DFT results

1. surface reaction CHCHO(ads) + O(ads) → CHCO(ads) + OH(ads) on Rh(100): rev-vdW-DF2 (remark: not checked against measurements) reaction energy relative to isolated adsorbed species, without coadsorbate interactions -0.16 eV
2. (110) surface of RuAl with 4.0 terrace F per nm², etch step *RuF3 + *F → RuF4(g) (the Ru is an adatom, and takes F from the terrace), A = 1.00 nm² per surface cell: RPBE//r²SCAN+rVV10 (remark: not checked against measurements; its electronic state is in doubt; r2SCAN+rVV10's magnetism here may be an artefact) ΔE_r for forming the adsorbed products, before they desorb 1.15 eV
3. reaction Hdmap* → dmap* + H* on Al-terminated NiAl(100), Hdmap: 1-dimethylamino-2-propanol, dmap: 1-dimethylamino-2-propoxide: r²SCAN+rVV10//rev-vdW-DF2 (remark: not checked against measurements) reaction energy relative to isolated adsorbed species, without coadsorbate interactions -1.66 eV
4. a-SiO2 surface, F surface density 4.1 nm⁻², etch step (*O)SiF3 + CF3(g) → *O• + SiF3(CF3)(g) (CF3• breaking the last Si-O back bond, from the Si side; once the site has reacted with 2 HF), four-coordinate silicon site, initial bond distances 1.56, 1.57 and 1.57 Å to fluorine and 1.60 Å to oxygen, 1.45 nm² cell: rev-vdW-DF2//r²SCAN+rVV10 (remark: not checked against measurements; one patch of a glass that a learned potential made; one site of one small amorphous model; other bonds change too; the surface is metastable, as it has a lower form) reaction energy from the separated reactants to the separated products 2.66 eV, energy of the adsorbed products relative to the separated reactants, before desorption 2.30 eV, E_des of the gaseous product 0.36 eV